DFT results

Compound & Space group & Case & Functional & Remark & Result \\
\hline
ZnAt$_{2}$ & P$\bar{3}$m1, trigonal & - & HSE06+D3 & - & cell volume per atom 35.4 Å³ per atom \\
CdTiN$_{2}$ & R$\bar{3}$m, rhombohedral & cell parameters taken from CdHfN$_{2}$ & r²SCAN+SOC & - & theoretical E$_{g}$^dir 1.252 eV \\
InAl2P2N & Imm2 & - & PBEsol & doubtful & static dielectric constant κ 12.6 \\
Heusler MnIr$_{2}$Al & - & - & r2SCAN & without LO-TO splitting & maximum zone-center phonon frequency (no LO-TO splitting) 317 cm-1 \\
Ti$_{4}$MgC$_{2}$P & P$\bar{6}$m2, hexagonal & - & OFR2 & - & E$_{form}$ -0.84 eV/atom \\
TiSiO4 & Cmmm & on the lattice of SnSiO4 & r2SCAN & - & average nearest-neighbor distance 1.867 angstrom; mean distance between the titanium site and the 6 closest atoms 1.995 angstrom \\
W$_{6}$B$_{3}$C & Amm2, orthorhombic & - & PBEsol & - & bulk elastic modulus 345 GPa \\
Si$_{2}$CGe & P6$_{3}$mc, hexagonal & -1.5% biaxial strain parallel to (0001) & PBEsol & - & ρ$_{ph}$(300 K) in the ab plane 34.99 μΩ-cm; 300 K lattice-scattering resistivity along c 47.63 μΩ-cm; electron-phonon coupling constant λ 0.600; electron mean free path at room temperature 4.961 nm \\
W4GaC2As & P-6m2 & - & LAK & - & DOS near E$_{F}$ (about ±0.2 eV) 0.521 states/eV per atom \\
MgPb2SnSe3S & Pm & - & SCAN & - & mixing enthalpy with respect to P2/m MgPb$_{2}$SnS$_{4}$ and P2/m MgPb$_{2}$SnSe$_{4}$ 1.542 meV per atom \\
Ga$_{7}$P$_{2}$Sb$_{5}$ & R3m, rhombohedral & - & PET-MAD-S 1.6+D3(BJ) (machine-learned potential) & metallic, and in good metals electrons carry most of the heat; the lattice part leaves out scattering by electrons, so may be too high & lowest zone-center optical phonon frequency (negative if imaginary) 29.94 cm-1; Tr(κ$_{L}$)/3 at room temperature 17.91 W/(m·K); κ$_{ph}$(300 K) perpendicular to the c axis 19.27 W/(m·K); lattice contribution to the c-axis thermal conductivity at room temperature 15.19 W/(m·K); average lattice thermal conductivity of the isotopically pure crystal at room temperature 18.26 W/(m·K) \\
Nb$_{5}$Ag & Cmmm, orthorhombic & ε_[100] = +1.5%, uniaxial & HSEsol & - & DOS near E$_{F}$ (about ±0.2 eV) 0.723 states/eV per atom \\
Pt$_{2}$CuAl & I4/mmm, tetragonal & - & LDA & - & cell volume per atom 13.4 Å³ per atom \\
HfNbMo2 & Pm & on the lattice of TiNbMo2 & HSE06 & - & theoretical E$_{gap}$ 0.00 eV \\
In$_{7}$P$_{3}$AsSb$_{3}$ & R3m, rhombohedral & - & PBEsol & - & second-order elastic constant C$_{44}$ 21.36 GPa; ν$_{H}$ 0.303; hardness (Vickers, empirical estimate) 3.575 GPa; longitudinal wave velocity of the polycrystalline aggregate 3.950 km s⁻¹; transverse acoustic velocity v$_{T}$ in polycrystalline form 2.102 km s⁻¹; Debye characteristic temperature from elastic data 226.1 K \\
Pb4Mg2S3Se3 & C2/m & on the lattice of Pb4Cd2S3Se3 & PBEsol & without LO-TO splitting & maximum zone-center phonon frequency (no LO-TO splitting) 231 cm-1 \\
CdAl4As4S & R3m & - & SevenNet-l3i5 (machine-learned potential) & without LO-TO splitting & maximum zone-center phonon frequency (no LO-TO splitting) 407 cm-1 \\
CsRb5C2O6F2 & Pm & - & LDA & doubtful: it includes the strain energy of another functional's geometry & E$_{form}$ -2.21 eV/atom \\
In$_{2}$Se & P$\bar{3}$m1, trigonal & - & TM & - & DOS near E$_{F}$ (about ±0.2 eV) 0.326 states/eV per atom; average Fermi velocity 9.549 10⁵ m/s \\
BeCuAs & R$\bar{3}$m, rhombohedral & - & PBEsol & - & theoretical E$_{gap}$ 0.52 eV \\
Hg$_{3}$NI$_{3}$ & Pm, monoclinic & - & PET-OMAD-S (machine-learned potential) & - & bulk elastic modulus 26 GPa \\
InYAl & P6$_{3}$/mmc, hexagonal & - & OFR2 & - & DOS near E$_{F}$ (about ±0.2 eV) 0.409 states/eV per atom \\
FeCoNi$_{2}$ & P4/mmm, tetragonal & - & LDA & - & magnetization M 1.30 μ_B/atom \\
Fe$_{3}$Mo$_{3}$Ge$_{2}$ & R32, rhombohedral & - & PET-OMat-S (machine-learned potential) & - & cell volume per atom 13.5 Å³ per atom \\